Calculated properties

r2SCAN+rVV10 predicts that Ba$_{4}$BiSbAt$_{2}$ (P2/m) has a mean Bader charge (Ba) of 1.33 e, a mean Bader charge (Bi) of -1.81 e, a mean Bader charge (Sb) of -1.86 e and a mean Bader charge (At) of -0.82 e.
r2SCAN+rVV10 gives Th$_{3}$Bi$_{2}$N$_{2}$ (C2/m) a mean Bader charge (Th) of 2.10 e, a mean Bader charge (Bi) of -1.38 e and a mean Bader charge (N) of -1.77 e.
r2SCAN+rVV10 predicts that Cs$_{2}$LiCaI$_{5}$ (Cmc2$_{1}$) has a mean Bader charge (Cs) of 0.82 e, a mean Bader charge (Li) of 0.89 e, a mean Bader charge (Ca) of 1.53 e and a mean Bader charge (I) of -0.81 e.
r2SCAN predicts that Ca$_{2}$CuSn$_{6}$ (Amm2) has a mean Bader charge (Ca) of 1.38 e, a mean Bader charge (Cu) of -0.47 e and a mean Bader charge (Sn) of -0.38 e.
r2SCAN gives TaVNi (Imma) a mean Bader charge (Ta) of 0.58 e, a mean Bader charge (V) of 0.42 e and a mean Bader charge (Ni) of -1.00 e.
r2SCAN gives Sr$_{4}$YZn$_{5}$ (P4/mmm) a mean Bader charge (Sr) of 1.22 e, a mean Bader charge (Y) of 1.48 e and a mean Bader charge (Zn) of -1.27 e.
r2SCAN predicts that Sc4AgAu5 (P4/mmm) has a mean Bader charge (Sc) of 1.67 e, a mean Bader charge (Ag) of 0.05 e and a mean Bader charge (Au) of -1.35 e.
r2SCAN gives Na2AgYF6 (P21/c) a mean Bader charge (Na) of 0.91 e, a mean Bader charge (Ag) of 0.78 e, a mean Bader charge (Y) of 2.37 e and a mean Bader charge (F) of -0.83 e.
r2SCAN+rVV10 predicts that BaScTe$_{3}$ (Pnma) has a mean Bader charge (Ba) of 1.38 e, a mean Bader charge (Sc) of 1.67 e and a mean Bader charge (Te) of -1.02 e.
r2SCAN gives In2Nb3F9 (C2/m) a mean Bader charge (In) of 0.91 e, a mean Bader charge (Nb) of 1.67 e and a mean Bader charge (F) of -0.76 e.
r2SCAN+rVV10 predicts that CsIn2ZrCl8 (P-1) has a mean Bader charge (Cs) of 0.89 e, a mean Bader charge (In) of 1.03 e, a mean Bader charge (Zr) of 2.42 e and a mean Bader charge (Cl) of -0.67 e.
r2SCAN predicts that Zr$_{2}$AuGe$_{2}$ (P4/mbm) has a mean Bader charge (Zr) of 1.48 e, a mean Bader charge (Au) of -1.05 e and a mean Bader charge (Ge) of -0.96 e.
r2SCAN+U predicts that Sr$_{2}$FeF$_{6}$ (P2$_{1}$/c) has a mean Bader charge (Sr) of 1.73 e, a mean Bader charge (Fe) of 1.55 e and a mean Bader charge (F) of -0.83 e.
r2SCAN+rVV10 gives Ta2PtSe7 (C2/m) a mean Bader charge (Pt) of -0.08 e, a mean Bader charge (Ta) of 1.86 e and a mean Bader charge (Se) of -0.52 e.
r2SCAN gives NaLi$_{3}$Th$_{2}$Se$_{6}$ (C2/m) a mean Bader charge (Na) of 0.85 e, a mean Bader charge (Li) of 0.91 e, a mean Bader charge (Th) of 2.22 e and a mean Bader charge (Se) of -1.34 e.
r2SCAN gives KPO$_{2}$F$_{2}$ (Pnma) a mean Bader charge (K) of 0.91 e, a mean Bader charge (P) of 3.87 e, a mean Bader charge (O) of -1.55 e and a mean Bader charge (F) of -0.85 e.
r2SCAN predicts that Ti$_{3}$Ni$_{2}$Ru (P4/mmm) has a mean Bader charge (Ti) of 1.35 e, a mean Bader charge (Ni) of -1.26 e and a mean Bader charge (Ru) of -1.53 e.
r2SCAN gives CsNa(NO$_{3}$)$_{2}$ (C2/c) a mean Bader charge (Cs) of 0.92 e, a mean Bader charge (Na) of 0.91 e, a mean Bader charge (N) of 0.89 e and a mean Bader charge (O) of -0.60 e.
r2SCAN predicts that CoPdRhS4 (Imma) has a mean Bader charge (Co) of 0.78 e, a mean Bader charge (Pd) of 0.34 e, a mean Bader charge (Rh) of 0.58 e and a mean Bader charge (S) of -0.42 e.
r2SCAN predicts that Ag$_{7}$Ga (Fm-3m) has a mean Bader charge (Ag) of -0.04 e and a mean Bader charge (Ga) of 0.26 e.
r2SCAN+rVV10 predicts that C$_{20}$H$_{8}$S$_{2}$ (P2$_{1}$/c) has a mean Bader charge (C) of -0.04 e, a mean Bader charge (H) of 0.06 e and a mean Bader charge (S) of 0.17 e.
r2SCAN+rVV10 gives Co2RuTa4Se12 (C2/m) a mean Bader charge (Co) of 0.24 e, a mean Bader charge (Ru) of 0.28 e, a mean Bader charge (Ta) of 1.72 e and a mean Bader charge (Se) of -0.64 e.
r2SCAN gives Mg$_{14}$CdZnO$_{16}$ (P4/mmm) a mean Bader charge (Mg) of 1.75 e, a mean Bader charge (Cd) of 1.22 e, a mean Bader charge (Zn) of 1.30 e and a mean Bader charge (O) of -1.68 e.
r2SCAN+rVV10 predicts that C$_{4}$HClN$_{2}$S$_{2}$ (P2$_{1}$/c) has a mean Bader charge (C) of 0.43 e, a mean Bader charge (H) of 0.16 e, a mean Bader charge (N) of -1.34 e, a mean Bader charge (S) of 0.49 e and a mean Bader charge (Cl) of -0.17 e.